DFT results

At the PBEsol level, Al substituting for Co in Co2FeSi [Fm-3m] (1 in 16) shows an a of 5.570 angstrom, a mean dopant–neighbour distance over the 8 closest atoms of 2.486 angstrom and a volume change per atom of 1.069 %.
According to MS1, a neutral Se-on-Te antisite defect (Se_Te) (next to 1 Ga and 2 In) in InGa7Te2Se6 [P1] (32-site supercell, all Δμ = 0 relative to the elemental phases) (remark: doubtful: it includes the strain energy of another functional's geometry) has a formation energy E_f of -0.61 eV.
At the r2SCAN level, Ca substituting for Li (site 1 of 3) in Li3NpO4 [Fmmm] (1 in 12) shows a total spin moment m_s of the cell of 9 μB and a largest on-site spin moment of 2.117 μB.
According to r2SCAN, Be6NiO8 [Fm-3m] has a CBM effective mass of 0.88 m_0.
At the PBEsol level, a neutral vacant Ba site (Va_Ba) (site 1 of 2) in Ba3YFe2O9 [P-3m1] (30-site supercell, all Δμ = 0 relative to the elemental phases) shows a formation energy E_f of 7.99 eV.
At the PBEsol level, a neutral Sb-on-Ga antisite defect (Sb_Ga) (next to 1 P and 3 Sb) in Ga3Al2P2Sb3 [R3m] (30-atom host supercell) (remark: doubtful: the average over energy may be far from the value at the Fermi level itself, and can even change the other way) shows a near-Fermi-level density of states (DOS, window half-width ≈ 0.4 eV) of 0.117 states/eV per atom.
According to SevenNet-0 (machine-learned potential), an Ag-for-Ir substitution (Ag_Ir) (13-fold site) in HfIr5Al4 [P4/mmm] (substitution level 1/20) has a substitutional energy of 1.74 eV.
At the HSEsol+SOC level, a sheet of HBiSe2O6 [Cc] (1 layer) (remark: doubtful) shows a CBM effective mass of 1.67 m_0.